Simulation summary

RPBE//rev-vdW-DF2 gives the reaction IrCp(CO)2* → Ir(CO)2* + (Cp)* on Ir(100) (remark: this method puts whole depositions too far uphill; an adsorbate's ring lies on the surface, and has nearly left its metal) a reaction energy with each species adsorbed separately of -0.87 eV.
RPBE//rev-vdW-DF2 gives the O-transfer step from adsorbed CCHCHO to the Pt(111) surface, CCHCHO* → CHCHC* + O* (remark: not checked against measurements) a reaction energy with each species adsorbed separately of 1.10 eV.
rev-vdW-DF2 predicts that the F-transfer step from adsorbed PF₂ to the Rh(100) surface, PF₂* → PF* + F* (remark: not checked against measurements) has a reaction energy with each species adsorbed separately of -0.61 eV.
rev-vdW-DF2 predicts that HCOOH* → CHOH* + O* on Cp-precovered Ru(0001) (1.3 Cp/nm²) (1.59 nm² cell) (remark: not checked against measurements; an adsorbed state may be short-lived) has a reaction energy with each species adsorbed separately of -0.59 eV.
optB88-vdW//rev-vdW-DF2 predicts that C₂H₅* dissociating to CH₃* + CH₂* on Al/Cu-terminated θ-CuAl₂ (101) (remark: not checked against measurements) has a reaction energy with each species adsorbed separately of 0.39 eV.
r²SCAN+rVV10 predicts that the reaction Si-O + H2 → Si-H + H-O of one molecule with one Si-O bond in densified amorphous SiO2 (at one 1.63 Å bond picked as typical, with the attacked Si bonded to 4 O, and the leaving O to 2 Si at an angle of 131° to the bond) (remark: this method missed its lab check on reaction energies; the glass is a bond-switching model) has a reaction energy relative to the gas-phase molecule and the pristine glass (negative = exothermic) of 1.77 eV.
r²SCAN+rVV10//rev-vdW-DF2 predicts that Al(iPr-amd)Cl₂* → AlCl₂* + iPr-amd* on Al-terminated Ni₂Al₃(10-11) (iPr-amd: N,N'-diisopropylacetamidinate) (remark: this method puts whole depositions too far uphill) has a reaction energy with each species adsorbed separately of -0.33 eV.
optB88-vdW//rev-vdW-DF2 predicts that the Cl-elimination step SiCl₂N(C(CH₃)(NCH₃))(CH₃)(ad) → SiClN(C(CH₃)(NCH₃))(CH₃)(ad) + Cl(ad) on the Co/Si termination of CoSi₂(110) (remark: not checked against measurements) has a reaction energy with each species adsorbed separately of -0.05 eV.
rev-vdW-DF2 gives CH₃OH* dissociation into CH₃* and OH* on Mo(110) with 1.8 preadsorbed CH₂CHCHCH₂ per nm² (1.12 nm² cell) (remark: not checked against measurements; the layer has a lower arrangement that the search missed) a reaction energy with each species adsorbed separately of -1.93 eV.
r²SCAN+rVV10 gives the reaction SH* → S* + H* (decomposition of an adsorbed fragment; the group's H moves to a surface Ge atom that is bonded to its site, and its S atom bonds to a surface Ge atom that is two bonds from its site) at neighbouring atoms of two dimers in one row (Ge-SH and Ge-H) on clean Ge(001)-(2×1) apart from the reaction site (2.56 nm² cell) (remark: not checked against measurements) a reaction energy to the product at the most stable site found of -0.18 eV.
HSE06-D3(BJ)//r²SCAN+rVV10 predicts that the etch step (*Si)2(*SiH)SiH + F2(g) → (*Si)(*SiH)SiHF + *SiF (F2 breaking the Si-Si back bond; doped with As; As in place of a subsurface Si, two bonds from the site) on Si(100)(2×1) with two H atoms per dimer (one on each Si) (1.18 nm² cell) (remark: not checked against measurements; a state is metallic, and so sensitive to the k-mesh; its electronic state is in doubt) has a reaction energy at the most favourable site found (product relative to separated reactants) of -6.66 eV.
r²SCAN+rVV10//rev-vdW-DF2 gives the reaction tmm* → CH2CCH2* + CH2* on Al-terminated NiAl(100) (tmm: trimethylenemethane) (remark: not checked against measurements) a reaction energy with each species adsorbed separately of 0.26 eV.